diamond cubic Si, Te substitutional, lowest formation energy configuration for each q | hybrid DFT (HSE06) | one third of the trace of the isotropic elastic dipole tensor, Tr(P)/3, in the +1 charge state with the Fermi energy at the valence-band edge (positive if the defect expands the lattice): 7.5 eV
bcc Mo, Sc substitutional | RPBE (remark: the same calculation in PBEsol missed its lab check) | isotropic elastic dipole (positive for lattice expansion): 5.1 eV
zinc-blende Si0.5Ge0.5, Zn interstitial defect, chemically ordered alloy, most stable configuration at every charge state | hybrid DFT (HSE06) (remark: not checked against measurements) | isotropic elastic dipole in charge state 0 (positive for lattice expansion): 7.4 eV
δ-TiN, B at the N position | RPBE (remark: not checked against measurements) | isotropic elastic dipole (positive for lattice expansion): 5.3 eV
C (Fd-3m), Sn on C's site, in its lowest form at each charge | DFT (r2SCAN) | isotropic elastic dipole in charge state 0 (positive for lattice expansion): 48.0 eV
β-SiC, Zn at the Si position, lowest formation energy configuration for each q | DFT (r2SCAN) (remark: not checked against measurements) | one third of the trace of the isotropic elastic dipole tensor, Tr(P)/3, in the -2 charge state with the Fermi energy at the valence-band edge (positive if the defect expands the lattice): 7.9 eV
CsCl-type RuAl, Be at the Ru position | RPBE (remark: not checked against measurements) | isotropic elastic dipole (positive for lattice expansion): -2.0 eV
fluorite-type CoSi2 (Fm-3m, cubic), Sb at the Si position | RPBE (remark: not checked against measurements) | isotropic elastic dipole (positive for lattice expansion): 11.4 eV
α-W, Rh substitutional | DFT (r2SCAN) (remark: the same calculation in PBEsol missed its lab check) | isotropic elastic dipole (positive for lattice expansion): -3.2 eV
Ni (Fm-3m, cubic), Si substitutional | DFT-PBEsol (remark: the same calculation in RPBE missed its lab check) | isotropic elastic dipole (positive for lattice expansion): -0.3 eV
Rh (Fm-3m, cubic), Si substitutional | DFT-PBEsol (remark: this method missed its lab check) | isotropic elastic dipole (positive for lattice expansion): -2.7 eV
Nb (Im-3m, cubic), Ag substitutional | RPBE (remark: the same calculation in PBEsol missed its lab check) | isotropic elastic dipole (positive for lattice expansion): -0.4 eV